DFT results

O-covered Re(0001) under a strain of +1%; PET-MAD (a learned potential); O adsorption energy at 1/4 ML: -4.99 eV; O adsorption energy from 1/4 to 1/2 ML: -4.81 eV; O adsorption energy from 1/2 to 1 ML: -3.88 eV; upright O vibration at 1/4 ML: 533 cm⁻¹
O on Zr(0001); r²SCAN (VASP); O adsorption energy at 1/4 ML: -6.20 eV; O adsorption energy from 1/4 to 1/2 ML: -6.10 eV; O adsorption energy from 1/2 to 1 ML: -5.58 eV; change in work function at 1/4 ML: -0.15 eV; upright O vibration at 1/4 ML: 415 cm⁻¹